Simulation summary

PBEsol+DMFT run on L10 titanium aluminide, +1.2% shear strain between [001] and [110] finished: largest lasting moment of a d shell in the paramagnet = 0.299 μB, largest instantaneous moment of a d shell = 1.660 μB, mass enhancement of the quasiparticles = 1.298
PBEsol+DMFT run on Ta4W2Mo3 (space group P-3m1, #164) finished: largest lasting moment of a d shell in the paramagnet = 0.063 μB, largest instantaneous moment of a d shell = 1.739 μB, mass enhancement of the quasiparticles = 1.032